Calculated properties

## Al in place of Hf at the 180° domain wall on (010) in polar orthorhombic (Pca21) HfO2, with the tetragonal pattern kept and the polar layers in register, at -1% biaxial strain across the polar axis, charge -1, defect at (0, 0, 0) of the non-polar parent's cell, one defect per 53 Å² of wall, wall moving with oxygen staying in its cation tetrahedron
HSE06 on r2SCAN+rVV10 geometries results
remark: not checked against measurements; the wall slides freely from some places; uncorrected for its images' field, which can attract the wall
highest overall energy barrier for domain-wall motion past the defect in the easier direction: 0.465 eV
overall energy barrier for the domain wall to pass the defect, harder direction: 0.466 eV

## yttrium substituted on the hafnium site at the 180° domain wall on (010) in ferroelectric Pca2_1 HfO$_2$, with the tetragonal pattern kept and the polar layers in register, at -2% biaxial strain across the polar axis, charge -1, defect at (0, 0, 0) of the non-polar parent's cell, one defect per 52 Å² of wall, wall moving with oxygen staying in its cation tetrahedron
HSE06 on r2SCAN+rVV10 geometries results
remark: not checked against measurements; uncorrected for its images' field, which can attract the wall
highest overall energy barrier for domain-wall motion past the defect in the easier direction: 0.397 eV
overall energy barrier for the domain wall to pass the defect, harder direction: 0.600 eV

## Al_Zr–V_O complex at the 180° (010) domain wall in orthorhombic Pca2_1 ZrO$_2$, with the tetragonal pattern kept and the polar layers in register, charge +1, defect at (0, 0, 0) and (0.25, -0.25, -0.25) of the non-polar parent's cell, 3-fold O site, one defect per 54 Å² of wall, wall moving with oxygen staying in its cation tetrahedron
r2SCAN on r2SCAN+rVV10 geometries results
remark: not checked against measurements; the wall slides freely from some places; uncorrected for its images' field, which can attract the wall
highest overall energy barrier for domain-wall motion past the defect in the easier direction: 0.372 eV
overall energy barrier for the domain wall to pass the defect, harder direction: 0.524 eV